At the PET-OMat-S (machine-learned potential) level, TiTaW2 (space group Imm2, #44) shows a lowest Γ-point phonon frequency excluding acoustic modes (imaginary reported as negative) of 117.8 cm-1.

According to PET-OMAD-S (machine-learned potential), SrPb4Se5 (space group Immm, #71) has a lowest Γ-point phonon frequency excluding acoustic modes (imaginary reported as negative) of 31.85 cm-1.

At the rVV10 level, MoSeTe (space group Imm2, #44) shows a lowest Γ-point phonon frequency excluding acoustic modes (imaginary reported as negative) of 20.21 cm-1.

According to DFT (PBEsol), Rh3Sn4 (space group R-3m, #166) has a lowest Γ-point phonon frequency excluding acoustic modes (imaginary reported as negative) of 85.56 cm-1.

At the PET-OMat-S (machine-learned potential) level, WCo2Ni (space group I4/mmm, #139) shows a lowest Γ-point phonon frequency excluding acoustic modes (imaginary reported as negative) of 147.4 cm-1.

At the PET-OMat-S (machine-learned potential) level, TiTa2NbC4 (space group I-4m2, #119) shows a lowest Γ-point phonon frequency excluding acoustic modes (imaginary reported as negative) of 139.3 cm-1.

At the PBEsol+D3(BJ) level, Cs2CaCl2I2 (space group I4/mmm) shows a lowest Γ-point phonon frequency excluding acoustic modes (imaginary reported as negative) of 31.48 cm-1.

According to MEAM (force field), Ti4Co (space group I4/m, #87) (remark: doubtful: it relaxed to a cell whose proportions differ from the given one's by over 8%) has a lowest Γ-point phonon frequency excluding acoustic modes (imaginary reported as negative) of 172.1 cm-1.

At the DFT (PBEsol) level, Sr2PdNiAs4 (space group Amm2) shows a lowest Γ-point phonon frequency excluding acoustic modes (imaginary reported as negative) of 73.24 cm-1.

At the PET-MAD-S 1.6 (machine-learned potential) level, MgSc3Ir2 (space group P4/mmm, #123) shows a lowest Γ-point phonon frequency excluding acoustic modes (imaginary reported as negative) of 64.67 cm-1.

According to DFT (r2SCAN), Sr2CoPtO6 (space group I4/m, #87) (remark: doubtful: it relaxed to a cell whose proportions differ from the given one's by over 8%) has a lowest Γ-point phonon frequency excluding acoustic modes (imaginary reported as negative) of -955.6 cm-1.

According to SevenNet-0 (machine-learned potential), Sr2Sb2Te (space group I4/mmm, #139) has a lowest Γ-point phonon frequency excluding acoustic modes (imaginary reported as negative) of 29.77 cm-1.

At the PET-OMAD-S (machine-learned potential) level, Hf3GaN (space group Cmcm, #63) shows a lowest Γ-point phonon frequency excluding acoustic modes (imaginary reported as negative) of 78.36 cm-1.

According to PET-OMat-S (machine-learned potential), Hf4CuGa (space group P4/mcc) has a lowest Γ-point phonon frequency excluding acoustic modes (imaginary reported as negative) of 65.02 cm-1.

According to SevenNet-l3i5 (machine-learned potential), Cu2HgSiSSe3 (space group Cm) has a lowest Γ-point phonon frequency excluding acoustic modes (imaginary reported as negative) of 37.61 cm-1.

According to DFT (PBEsol), Sc2TiAs3 (space group I4/mmm) has a lowest Γ-point phonon frequency excluding acoustic modes (imaginary reported as negative) of 93.14 cm-1.